Calculated properties

compound  case  method  remark  result
bare W(110)  reaction [C2H6N]* + HfCl4 → Cl* + [C2H6N]HfCl3 at a full inhibitor layer of bis(dimethylamino)dimethylsilane (bound by SiMe2(NMe2)2 → SiC4H12N* + C2H6N*; 1.3 per nm²), 1.48 nm² cell  rev-vdW-DF2//r2SCAN+rVV10  not checked against measurements  apparent activation energy relative to the separated reactants 0.29 eV; barrier height measured from the adsorbed state 0.65 eV; reaction energy from the separated reactants to the adsorbed products -0.40 eV; ΔE, separated reactants → separated products 0.15 eV
amorphous SiO2 with 4.1 OH per nm²  reaction [C2H2N3]* + Ru(tmm)(CO)3 → [C2H2N3]Ru(tmm)(CO)2* + CO (Ru(tmm)(CO)3 = tricarbonyl(trimethylenemethane)ruthenium) at a full inhibitor layer of 1,2,4-triazole (bound by triazole + OH* → C2H2N3* + H2O; 3.4 per nm²), less one molecule per cell,, 1.45 nm² cell  HSE06-D3(BJ)//r2SCAN+rVV10  not checked against measurements; from a constrained structure, not a true saddle; one patch of a glass that a learned potential made; the slab has a lower form  apparent activation energy relative to the separated reactants 1.37 eV; barrier height measured from the adsorbed state 2.06 eV
bare Ru(0001)  reaction Hf(NEtMe)4 → C12H31HfN4* + H* (by C-H scission; Hf(NEtMe)4 = tetrakis(ethylmethylamido)hafnium) at a full inhibitor layer of butanethiol (bound by BuSH → C4H9S* + ½ H2; 5.7 per nm²), less one molecule per cell,, 1.57 nm² cell  optB88-vdW//r2SCAN+rVV10  not checked against measurements  apparent activation energy relative to the separated reactants 1.11 eV; barrier height measured from the adsorbed state 2.12 eV; ΔETS = ETS(with inhibitor) − ETS(without inhibitor), best site on each surface 3.73 eV; reaction energy from the separated reactants to the adsorbed products 0.63 eV
amorphous Si3N4 with 4.3 NH2 and 4.3 NH per 100 Å² of surface  reaction [CH2O3S]H* + RuO4 → [CH2O3S]ORuO2(OH)* at a full inhibitor layer of methanesulfonic acid (bound by MeSO3H + NH2* → CH3SO3* + NH3; 3.4 per nm²), less one molecule per cell,, A = 1.16 nm² per cell  rev-vdW-DF2//r2SCAN+rVV10  not checked against measurements; an unconfirmed saddle; its edge-sharing tetrahedra may be unusually reactive; one patch of a glass that a learned potential made; the slab has a lower form  apparent activation energy relative to the separated reactants 0.75 eV; barrier height measured from the adsorbed state 1.33 eV
glassy InGaZnO4  reaction Zn-O + H2O → Zn-OH + H-O of one molecule with one Zn-O bond, search over bonds of this kind, lowest result  r2SCAN+rVV10  barely checked against measurements; a learned potential made the glass; probably about 0.2 eV too low, to judge by coupled cluster on molecules; the search is unsure in glasses with a metal; the molecule may have easier ways to react; the attacked bond doesn't fully break  transition-state energy relative to the gas-phase molecule and pristine glass -0.14 eV
unpassivated a-HfO2 slab without adsorbates  reaction [C2H6N]* + MoO2Cl2 → Cl* + [C2H6N]MoO2Cl at a full inhibitor layer of (dimethylamino)trimethylsilane (bound by SiMe3(NMe2) → SiC3H9* + C2H6N*; 0.8 per nm²), A = 1.19 nm² per cell  r2SCAN+rVV10  not checked against measurements; from a constrained structure, not a true saddle; one patch of a glass that a learned potential made  apparent activation energy relative to the separated reactants -0.44 eV; barrier height measured from the adsorbed state 1.18 eV
clean (100)-oriented TiN surface  reaction Mo(NtBu)2(NMe2)2 → Mo(NtBu)2(NMe2)* + NMe2* (Mo(NtBu)2(NMe2)2 = bis(tert-butylimido)bis(dimethylamido)molybdenum) at a full inhibitor layer of butylphosphonic acid (bound by BuPO3H2 → PC4H10O3* + ½ H2; 5.6 per nm²), less one molecule per cell,, A = 1.78 nm² per cell  r2SCAN+rVV10  not checked against measurements; from a constrained structure, not a true saddle  apparent activation energy relative to the separated reactants 6.08 eV; barrier height measured from the adsorbed state 6.79 eV; ΔETS = ETS(with inhibitor) − ETS(without inhibitor), best site on each surface 9.10 eV
a-Al2O3 with an OH site density of 7.2 sites/nm²  reaction O-H* + Mo(NtBu)2(NMe2)2 → O-Mo(NtBu)2(NMe2)* + HNMe2 (Mo(NtBu)2(NMe2)2 = bis(tert-butylimido)bis(dimethylamido)molybdenum) at a full inhibitor layer of bis(dimethylamino)dimethylsilane (bound by SiMe2(NMe2)2 + H* → SiC4H12N* + C2H7N; 1.8 per nm²), less one molecule per cell,, A = 1.11 nm² per cell  rev-vdW-DF2//r2SCAN+rVV10  not checked against measurements; one patch of a glass that a learned potential made; the slab has a lower form; the top may be a constrained point on the way into the layer  apparent activation energy relative to the separated reactants -0.31 eV; ΔETS = ETS(with inhibitor) − ETS(without inhibitor), best site on each surface 0.58 eV
clean (110) facet of Mo  reaction [C4H9S]* + InMe3 → Me* + [C4H9S]InMe2 (InMe3 = trimethylindium) at a full inhibitor layer of butanethiol (bound by BuSH → C4H9S* + ½ H2; 5.9 per nm²), A = 1.54 nm² per cell  rev-vdW-DF2//r2SCAN+rVV10  not checked against measurements; from a constrained structure, not a true saddle; the top may be a constrained point on the way into the layer  apparent activation energy relative to the separated reactants 2.72 eV
bare Cu(111)  reaction [C2H3O2]* + HfCl4 → Cl* + [C2H3O2]HfCl3* at a full inhibitor layer of acetic acid (bound by AcOH → C2H3O2* + ½ H2; 6.7 per nm²), less one molecule per cell,, 1.48 nm² cell  optB88-vdW//r2SCAN+rVV10  not checked against measurements; a higher saddle may lie on the way; from a constrained structure, not a true saddle  apparent activation energy relative to the separated reactants -1.55 eV; barrier height measured from the adsorbed state 0.53 eV